Calculated properties

Calculations on a near-interface V_O–N defect in the Al2O3/In0.5Ga0.5As(110) stack (0.3 Å into the amorphous Al2O3 from interface 1, the upper (110) face of In0.5Ga0.5As against Al2O3) with r²SCAN (remark: one site in one model; shallow levels aren't counted; includes a wider rearrangement of the stack) yield a stable charge state for EF from EV to EC in In0.5Ga0.5As of 0.00 e.